Simulation summary

[rev-vdW-DF2//r2SCAN+rVV10] OH-terminated amorphous Al2O3 (7.2 OH nm⁻²), reaction AcOH → OAc* + H* (by O-H scission; AcOH = acetic acid), 1.11 nm² cell (remark: not checked against measurements; one patch of a glass that a learned potential made; the slab has a lower form): reaction energy (from the separated reactants to the adsorbed products, with the surface annealed) = -1.32 eV
[r2SCAN+rVV10//rev-vdW-DF2] elementary step CH2CH* + * → CH2C* + H* on Mo(110) (remark: not checked against measurements): reaction energy (each species adsorbed separately) = -0.28 eV
[HSE06-D3(BJ)//r2SCAN+rVV10] amorphous Si3N4 with 4.3 NH2 and 4.3 NH per nm², reaction N-H* + Ru(PhEt)(Et-chd) → N-Ru(Et-chd)(PhEt·H)* (Ru(PhEt)(Et-chd) = (1-ethyl-1,4-cyclohexadiene)(ethylbenzene)ruthenium), 1.16 nm² cell (remark: not checked against measurements; its edge-sharing tetrahedra may be unusually reactive; one patch of a glass that a learned potential made; the reference surface relaxed to a lower form; the slab has a lower form): reaction energy (from the separated reactants to the adsorbed products) = 0.13 eV
[optB88-vdW//rev-vdW-DF2] Ti(NH3)F2(a) → Ti(NH2)F2(a) + H(a) on TiN(100)-N/Ti (remark: this method puts whole depositions too far uphill): reaction energy (each species adsorbed separately) = -0.18 eV
[RPBE//rev-vdW-DF2] scission of CH3NC* into CH2NC* and H* on the (100) face of the δ phase of Ni2Si terminated by Ni (axes b < a < c) (remark: not checked against measurements): reaction energy (each species adsorbed separately) = 0.66 eV
[r2SCAN+rVV10] otherwise bare Si(001)-(2×1), reaction SiCl2* → SiCl* + Cl* (decomposition of an adsorbed fragment; the group's Cl moves to a surface Si atom that is two bonds from its site) bridging the two atoms of one dimer (Si and Si), 2.36 nm² cell (remark: not checked against measurements; a state with two lone dangling bonds may have a lower, spin-polarized form): reaction energy = -0.04 eV
[rev-vdW-DF2 on r2SCAN+rVV10 geometries] Hf2Si2O5N2 (amorphous), reaction Hf-O + H2O → Hf-OH + H-O of one molecule with one Hf-O bond, at one 1.96 Å bond picked for a low product, with the attacked Hf bonded to 6 O, and the leaving O to 2 Hf at an angle of 147° to the bond (remark: the same calculation in r2SCAN+rVV10 missed its lab check on reaction energies; a learned potential made the glass; other bonds change too; the search is unsure in glasses with a metal; the attacked bond doesn't fully break): reaction energy (from the free gas and the empty glass, negative if favourable) = -2.25 eV
[r2SCAN+rVV10//rev-vdW-DF2] reaction SiI* → I* + Si* on Si-terminated TiSi(210) (axes b < c < a) (remark: not checked against measurements): reaction energy (each species adsorbed separately) = -0.27 eV
[optB88-vdW//rev-vdW-DF2] Al(N(CH3)2)3Br* → Al(N(CH3)2)3* + Br* on the Al-terminated Al3Ti(110) surface (remark: this method puts whole depositions too far uphill): reaction energy (each species adsorbed separately) = -0.20 eV
[RPBE//rev-vdW-DF2] reaction Ru(C2H5)Cp(CO)* → RuCp(CO)* + C2H5* on Ru(0001) (remark: this method puts whole depositions too far uphill): reaction energy (each species adsorbed separately) = -0.82 eV
[optB88-vdW//rev-vdW-DF2] *CHCHCHCHCH + *O → *CHCHCHCHC + *OH on W(110) (remark: not checked against measurements): reaction energy (each species adsorbed separately) = 0.64 eV
[RPBE//rev-vdW-DF2] scission of SiH2Cl2* into SiHCl2* and H* on the (011) face of IrSi terminated by Si (axes b < a < c) (remark: not checked against measurements): reaction energy (each species adsorbed separately) = -1.35 eV
[r2SCAN+rVV10//rev-vdW-DF2] elementary step Ir(CH2CHCHCH2)* + * → Ir(CH2CHCCH2)* + H* on Ir(111) (remark: this method puts whole depositions too far uphill): reaction energy (each species adsorbed separately) = 0.08 eV
[optB88-vdW//r2SCAN+rVV10] clean Cu(111), reaction MoCl5 → MoCl4* + Cl* at a full inhibitor layer of pyridine (bound by pyridine → C5H4N* + ½ H2; 4.7 per nm²), 1.48 nm² cell (remark: not checked against measurements; a product has no bond to the surface, and might desorb; the inhibitors move aside, over an unknown barrier): reaction energy (from the separated reactants to the adsorbed products) = -1.49 eV
[HSE06-D3(BJ)//r2SCAN+rVV10 with a ωB97M-V cluster correction] otherwise H-covered diamond(001)-2×1, reaction Cl* + H* → HCl(g) (recombinative desorption) at the two atoms of one dimer (C-Cl and C-H), 1.01 nm² cell (remark: not checked against measurements): reaction energy (to the separated products) = 3.27 eV
[RPBE//rev-vdW-DF2] the reaction MoO2Br* → MoO2* + Br* on Si-terminated hexagonal MoSi2(10-11) (remark: this method puts whole depositions too far uphill; the surface itself rearranges): reaction energy (each species adsorbed separately) = 0.13 eV
[r2SCAN on r2SCAN+rVV10 geometries] Si-rich hydrogenated amorphous silicon nitride (a-SiN:H, 13 at.% H, Si52N56H16 supercell), reaction Si-N + NH3 → Si-NH2 + H-N of one molecule with one Si-N bond, at one 1.78 Å bond picked for a low transition state, with the attacked Si bonded to 3 N and 1 Si, and the leaving N to 3 Si at angles of 103° and 113° to the bond (remark: the same calculation in r2SCAN+rVV10 missed its lab check on reaction energies; the glass is a bond-switching model): reaction energy (from the free gas and the empty glass, negative if favourable) = -0.01 eV
[RPBE//rev-vdW-DF2] breakdown of CH3NCH2 already adsorbed on Ni/Si-terminated NiSi(111) into CH3N* and CH2* (remark: not checked against measurements): reaction energy (each species adsorbed separately) = -0.25 eV
[rev-vdW-DF2//r2SCAN+rVV10] amorphous TiO2 with 4.1 OH per nm², reaction [C2H5O]* + Ru(tmm)(CO)3 → [C2H5O]Ru(tmm)(CO)2* + CO (Ru(tmm)(CO)3 = tricarbonyl(trimethylenemethane)ruthenium) at a full inhibitor layer of ethanol (bound by EtOH + OH* → C2H5O* + H2O; 4.1 per nm²), 1.46 nm² cell (remark: not checked against measurements; one patch of a glass that a learned potential made; the separated products may be too high): reaction energy (from the separated reactants to the separated products) = 0.91 eV
[RPBE//rev-vdW-DF2] the reaction AlH2(CH3)* → AlH2* + CH3* on Al/Co-terminated CoAl(110) (remark: this method puts whole depositions too far uphill): reaction energy (each species adsorbed separately) = 0.87 eV
[RPBE//r2SCAN+rVV10] α-cristobalite SiO2(101) with a single-silanol density of 4.9 nm⁻², reaction O-Zr(C5H5)(NMe2)2* + H → O-Zr(C5H5)(NMe2)(NMeCH2)* + H2 (hydrogen abstraction by a radical; following O-H* + ZrCp(NMe2)3 → O-Zr(C5H5)(NMe2)2* + HNMe2; the grafted Zr is bonded to one O of the surface), 1.63 nm² cell (remark: not checked against measurements): reaction energy (from the separated reactants to the separated products) = -0.80 eV, reaction energy (from the separated reactants to the adsorbed products, before desorption) = -0.78 eV, desorption energy of the gaseous product = -0.01 eV
[HSE06-D3(BJ)//r2SCAN+rVV10] hydrogen-passivated germanium (111) surface outside the reaction site, reaction CH3* + H* → CH4(g) (recombinative desorption) at two neighbouring top atoms (Ge-CH3 and Ge-H), 1.25 nm² cell (remark: not checked against measurements): reaction energy (to the separated products) = 1.36 eV, reaction energy (to the adsorbed products, before desorption) = 1.13 eV, desorption energy of the gaseous product = 0.23 eV
[rev-vdW-DF2//r2SCAN+rVV10] wurtzite CoO(0001) with 5.7 bridging OH per nm² (a model of native cobalt oxide), reaction Ru(EtCp)2 → C14H17Ru* + H* (by C-H scission; Ru(EtCp)2 = bis(ethylcyclopentadienyl)ruthenium) at a full inhibitor layer of aniline (bound by aniline + OH* → C6H6N* + H2O; 3.6 per nm²), 1.40 nm² cell (remark: not checked against measurements; other bonds change too; this method nearly closes the oxide's gap): reaction energy (from the separated reactants to the adsorbed products) = 0.42 eV
[RPBE//rev-vdW-DF2] the reaction SiCH3* → CH3* + Si* on Al-terminated θ-CuAl2(001) (remark: not checked against measurements): reaction energy (each species adsorbed separately) = -0.10 eV
[RPBE//rev-vdW-DF2] SiF2I2* → SiFI2* + F* on the Si-terminated CoSi2(111) surface (remark: not checked against measurements): reaction energy (each species adsorbed separately) = -0.33 eV
[optB88-vdW//rev-vdW-DF2] elementary step CH3N(C)CH2* + * → CH3N(C)CH* + H* on Ni(111) (remark: not checked against measurements): reaction energy (each species adsorbed separately) = 0.19 eV
[optB88-vdW//r2SCAN+rVV10] OH-terminated amorphous HfO2 (6.7 OH nm⁻²), reaction O-[C3H9Si]* + Hf(NMe2)4 → O-Hf(NMe2)3* + [C3H9Si]NMe2 (Hf(NMe2)4 = tetrakis(dimethylamido)hafnium) at a full inhibitor layer of chlorotrimethylsilane (bound by SiMe3Cl + H* → SiC3H9* + HCl; 2.5 per nm²), less one molecule per cell,, 1.19 nm² cell (remark: not checked against measurements; one patch of a glass that a learned potential made; other bonds change too): reaction energy (from the separated reactants to the adsorbed products) = -1.58 eV, reaction energy (from the separated reactants to the separated products) = -0.66 eV
[PBE0-D3(BJ) on r2SCAN+rVV10 geometries] amorphous Al2SiO5, reaction Si-O + H2O → Si-OH + H-O of one molecule with one Si-O bond, at one 1.57 Å bond picked for a low transition state, with the attacked Si bonded to 4 O, and the leaving O to 1 Si and 1 Al at an angle of 147° to the bond (remark: the same calculation in r2SCAN+rVV10 missed its lab check on reaction energies; a learned potential made the glass; other bonds change too; the search is unsure in glasses with a metal; the attacked bond doesn't fully break): reaction energy (from the free gas and the empty glass, negative if favourable) = -0.42 eV
[rev-vdW-DF2] reaction Al(hfac)(CH3)* → Al(CH3)* + hfac* on Rh(111), hfac: hexafluoroacetylacetonate (remark: this method puts whole depositions too far uphill): reaction energy (each species adsorbed separately) = 1.12 eV
[r2SCAN+rVV10//rev-vdW-DF2] the reaction Al(CH3)3F* + RhF5* → Al(CH3)2F* + Rh(CH3)F5* on Al/Rh-terminated RhAl(110) (remark: this method puts whole depositions too far uphill): reaction energy (each species adsorbed separately) = 0.46 eV
[rev-vdW-DF2] the reaction MoF2* → MoF* + F* on Si-terminated Mo3Si(110) (remark: this method puts whole depositions too far uphill): reaction energy (each species adsorbed separately) = -0.50 eV
[rev-vdW-DF2] scission of AlHBr* into AlBr* and H* on γ-TiAl(110) terminated by Al (remark: this method puts whole depositions too far uphill): reaction energy (each species adsorbed separately) = -0.51 eV